DFT results

crystal, functional, ΔEf [eV per atom], observed
claudetite (As2O3), r²SCAN+D4, -1.29, "formation enthalpy = -654.8 kJ/mol (monoclinic (claudetite), 298 K)"